DFT results

1. Cu (space group Fm-3m, no. 225), [221] tensile deformation with full transverse and shear relaxation: r2SCAN meta-GGA (remark: this method missed its lab check) ideal tensile strength (first maximum of the true stress) 6.83 GPa, ratio of theoretical strength to Young's modulus (σth/E) 0.035
2. bare (001)-oriented monoclinic HfO2 surface, ordered monolayer of the amine C12H27N (R-NH2 → RNH2*, R = dodecyl): r2SCAN+rVV10 on rev-vdW-DF2 geometries (remark: this kind of calculation missed its lab check; at one density or more, includes a rearrangement of the surface) optimal packing density in terms of energy per molecule, comparing 2.53 and 3.79 2.53 molecules/nm²